DFT results

monoclinic ordered Hf0.25Ti0.75O2 (space group No. 10), (001)-plane biaxial strain: -0.5% / SevenNet-0 (machine-learned potential) / energy relative to the unstrained cell: 0.485 meV/atom / mean in-plane stress, positive in tension: -1.387 GPa
2H-copper indium oxide (space group No. 194), (0001)-plane biaxial strain: -1% / DFT-PBEsol / energy relative to the unstrained cell: 1.966 meV/atom / mean in-plane stress, positive in tension: -1.929 GPa
WSi3C4 (space group P3m1), +2.25% biaxial strain in the (0001) plane, other dimensions held / DFT-r2SCAN (remark: doubtful) / energy relative to the unstrained cell: 18.92 meV/atom
monoclinic AuCu3Ge4 (space group No. 10), +1.5% strain applied along the [100] axis / PET-OMat-S (machine-learned potential) / energy relative to the unstrained cell: 1.290 meV/atom / uniaxial stress, positive in tension: 1.586 GPa
rhombohedral GaAl2InO6 (space group No. 146), under +0.75% shear between [1-100] and [0001] / DFT-PBEsol / energy relative to the unstrained cell: 0.155 meV/atom / shear stress: 0.683 GPa
Re3N (space group P-6m2), +3% biaxial strain in the (11-20) plane, other dimensions held / DFT-PBEsol / energy relative to the unstrained cell: 65.09 meV/atom / mean in-plane stress, positive in tension: 26.82 GPa
hollandite RbRu4O8, (001)-plane biaxial strain: +3.6% / PET-OMAD-S (machine-learned potential) / energy relative to the unstrained cell: 19.95 meV/atom / mean in-plane stress, positive in tension: 6.960 GPa
trigonal ordered In0.25Ga0.75Te (space group No. 156), (0001)-plane biaxial strain: +0.8% / PBE+D3(BJ) / energy relative to the unstrained cell: 0.851 meV/atom / mean in-plane stress, positive in tension: 0.597 GPa
orthorhombic Mg3ZnS3Se (space group No. 25), ε_biax = -3% in the (001) plane, all other strains zero / PET-MAD-S 1.6 (machine-learned potential) / energy relative to the unstrained cell: 17.15 meV/atom / mean in-plane stress, positive in tension: -4.287 GPa
FePd2PtNi4 (space group P4mm), +0.75% uniaxial strain along [001] / MACE-MPA-0 (machine-learned potential) / energy relative to the unstrained cell: 0.304 meV/atom / uniaxial stress, positive in tension: 1.016 GPa
tetragonal NaGe5 (space group No. 113), +2% strain along [110], no Poisson relaxation / DFT (LDA) (remark: doubtful) / energy relative to the unstrained cell: 3.301 meV/atom
In6AlP5As2 (space group R3m), +3% biaxial strain in the (0001) plane / DFT-PBEsol / energy relative to the unstrained cell: 17.75 meV/atom / mean in-plane stress, positive in tension: 3.686 GPa
rhombohedral antimony telluride (Sb2Te3) (space group No. 166), (0001)-plane biaxial strain: -4.5% / MACE-MPA-0+D3(BJ) (machine-learned potential) / energy relative to the unstrained cell: 22.16 meV/atom / mean in-plane stress, positive in tension: -2.636 GPa
NaCl-type sodium hydride, (001)-plane biaxial strain: -1% / PET-OMat-S (machine-learned potential) / energy relative to the unstrained cell: 0.472 meV/atom / mean in-plane stress, positive in tension: -0.557 GPa
Ge3Si3N8 (space group P-6), +1.6% biaxial strain in the (11-20) plane / DFT-PBE / energy relative to the unstrained cell: 6.661 meV/atom / mean in-plane stress, positive in tension: 5.974 GPa
SnSb2Te4, sheet, +3% biaxial strain in its plane / DFT-r2SCAN / energy relative to the unstrained cell: 13.23 meV/atom / mean in-plane stress, positive in tension: 2.887 N/m
MgZnO2 (space group I-42d), +1% biaxial strain in the (100) plane, other dimensions held / MACE-MPA-0 (machine-learned potential) / energy relative to the unstrained cell: 1.941 meV/atom / mean in-plane stress, positive in tension: 2.473 GPa
orthorhombic boron nitride (BN) (space group No. 42), -1% strain applied along the [010] axis / rev-vdW-DF2 / energy relative to the unstrained cell: 0.187 meV/atom / uniaxial stress, positive in tension: -0.381 GPa
hexagonal gadolinium oxide (space group No. 164), ε_biax = +2% in the (0001) plane, all other strains zero / rigid-ion Morse (force field) / energy relative to the unstrained cell: 9.830 meV/atom / mean in-plane stress, positive in tension: 5.032 GPa
monoclinic YGa2AlN4 (space group No. 6), -1.6% strain applied along the [100] axis / DFT-PBEsol / energy relative to the unstrained cell: 1.810 meV/atom / uniaxial stress, positive in tension: -2.769 GPa
rhombohedral carbon (C) (space group No. 166), (0001)-plane biaxial strain: -2% / DFT (LDA) / energy relative to the unstrained cell: 29.27 meV/atom / mean in-plane stress, positive in tension: -27.85 GPa
rhombohedral LiMg2Mn3O8 (space group No. 160), ε_biax = -3.6% in the (0001) plane, all other strains zero / CHGNet 0.3.0 (machine-learned potential) / energy relative to the unstrained cell: 21.90 meV/atom / mean in-plane stress, positive in tension: -10.70 GPa
trigonal ordered Ge0.75Si0.25 (space group No. 156), -0.5% strain applied along the [0001] axis / DFT (LDA) / energy relative to the unstrained cell: 0.308 meV/atom / uniaxial stress, positive in tension: -0.936 GPa
beta-GaAlO3, (010)-plane biaxial strain: -1.2% / DFT-PBE / energy relative to the unstrained cell: 3.931 meV/atom / mean in-plane stress, positive in tension: -4.883 GPa